formula, space group, case, method, remark, result
trigonal Pb2H3I, "P-3m1, #164", -, DFT-HSE06, -, D(E) averaged from about 0.2 eV below to about 0.2 eV above E_F 0.014 states/eV per atom
hexagonal ZrPo, "P63/mmc, #194", -, DFT-r2SCAN, -, D(E) averaged from about 0.2 eV below to about 0.2 eV above E_F 0.339 states/eV per atom
tetragonal Fe2InSi, "P4/mmm, #123", NSP calculation, DFT-HSE06, doubtful: it includes the strain energy of another functional's geometry, E − E_FM (reference started ferromagnetic) 444.4 meV per Fe atom
tetragonal AuInS2, "P42/m, #84", (001)-plane biaxial strain: -0.5%, LAK, -, electron effective mass m* 1.39 m0